Simulation summary

Task: estimate the RPBE at r2SCAN's lattice result for a H_i-V_O pair in quartz (silicon dioxide) [P3221, trigonal] (charge +1, C1 symmetry, local vibrational mode: the 2nd highest of 2 found about its light atoms, a bend or wag of H across its bond to Si, in a phonon gap) (remark: its lab check passed, but had no case like this; further local modes may be missing; may lie within the host's longitudinal optical band).
Answer: ω_harm 872 cm^-1

Q: What does r2SCAN+rVV10 give for a gain peak (mostly the symmetric Ge-H stretch of GeH3 bonded to Si) in the infrared difference spectrum (after less before, reacting groups only, field normal to the surface, 20 cm-1 line width) of the step GeH4(g) → GeH3* + H* (at the two atoms of one dimer (bare Si and bare Si)) on clean 2×1-reconstructed Si(001) surface (cell covering 2.4 square nanometres) (remark: the product may have lower forms)?
A: The harmonic vibrational wavenumber ν̃ is 2119 cm^-1.

Q: What does RPBE at r2SCAN's lattice give for a C_O center in monoclinic hafnium dioxide [P21/c, monoclinic] (charge +4, at a 3-fold site of O, C1 symmetry, local vibrational mode: the highest of 3, mainly a stretch of O-C) (remark: its lab check passed, but had no case like this)?
A: The ω_harm is 1285 cm^-1.

Q: What does r2SCAN+rVV10 give for the band of the rock of CH2 bonded to C and N (mixed with the rock of CH3 bonded to C; 3 modes per cell) at the reacting site after the step Hf(NEtMe)4 → Hf(NEtMe)3* + NEtMe* on bare (0001) facet of β-phase Si3N4 (cell covering 1.5 square nanometres) (remark: such values missed their lab check in r2SCAN+rVV10; the product may have lower forms)?
A: The mean harmonic wavenumber weighted by IR intensity is 788 cm^-1 and the harmonic frequency of the deuterated isotopologue (D replacing H) is 588 cm^-1.